Computed values

At the rev-vdW-DF2 level, the dissociation of SiBrN(CH3)2* into SiN(CH3)2* and Br* on the Si-terminated TiSi(210) surface (lattice parameters b < c < a) shows a Si-Br distance in the transition state (breaking bond) of 2.92 Å, a magnitude of the transition state's imaginary frequency (rigid slab) of 69 cm-1, a net Bader charge on the adsorbate in the transition state of -0.69 e and a zero-point correction to the forward barrier of -0.01 eV.

At the rev-vdW-DF2 level, SiBr4* → SiBr3* + Br* on the Si-terminated Mo3Si(110) surface (remark: DFT didn't follow the whole path) shows a Si-Br distance in the transition state (breaking bond) of 2.37 Å, a magnitude of the transition state's imaginary frequency (rigid slab) of 60 cm-1, a net Bader charge on the adsorbate in the transition state of -0.24 e and a zero-point correction to the forward barrier of -0.02 eV.

At the rev-vdW-DF2 level, the reaction SiBr2I* → SiBrI* + Br* on Si-terminated C49-TiSi2(021) (axes a < c < b) (remark: the surface itself rearranges; the barrier may be far too high, as the path may not begin at the reactant's lowest pose) shows a Si-Br distance in the transition state (breaking bond) of 3.10 Å, a magnitude of the transition state's imaginary frequency (rigid slab) of 105 cm-1, a net Bader charge on the adsorbate in the transition state of -0.73 e and a zero-point correction to the forward barrier of -0.01 eV.

At the rev-vdW-DF2 level, the reaction SiBr* + H* → HBr* + Si* on Si-terminated hexagonal MoSi2(10-11) shows a Si-Br distance in the transition state (breaking bond) of 3.26 Å, a Br-H distance in the transition state (forming bond) of 1.55 Å, a magnitude of the transition state's imaginary frequency (rigid slab) of 42 cm-1, a net Bader charge on the adsorbate in the transition state of -0.09 e and a zero-point correction to the forward barrier of -0.07 eV.

According to rev-vdW-DF2, SiBrCl* → SiCl* + Br* on the Si-terminated NbSi2(10-12) surface (remark: the saddle has no imaginary mode on a rigid slab; the surface itself rearranges) has a Si-Br distance in the transition state (breaking bond) of 2.78 Å, a net Bader charge on the adsorbate in the transition state of -0.50 e and a zero-point correction to the forward barrier of 0.00 eV.

At the rev-vdW-DF2 level, SiBrN(CH3)2* → SiN(CH3)2* + Br* on the Si-terminated TaSi2(10-12) surface shows a Si-Br distance in the transition state (breaking bond) of 2.72 Å, a magnitude of the transition state's imaginary frequency (rigid slab) of 53 cm-1, a net Bader charge on the adsorbate in the transition state of -0.52 e and a zero-point correction to the forward barrier of -0.04 eV.

According to rev-vdW-DF2, SiH2Br(a) → SiH2(a) + Br(a) on the Si-terminated (112) face of the tetragonal polymorph of WSi2 has a Si-Br distance in the transition state (breaking bond) of 2.56 Å, a magnitude of the transition state's imaginary frequency (rigid slab) of 42 cm-1, a net Bader charge on the adsorbate in the transition state of -0.28 e and a zero-point correction to the forward barrier of -0.02 eV.

At the rev-vdW-DF2 level, SiBrCl2* → SiCl2* + Br* on the Si-terminated Mo5Si3(110) surface shows a Si-Br distance in the transition state (breaking bond) of 2.40 Å, a magnitude of the transition state's imaginary frequency (rigid slab) of 3 cm-1, a net Bader charge on the adsorbate in the transition state of -0.40 e and a zero-point correction to the forward barrier of -0.01 eV.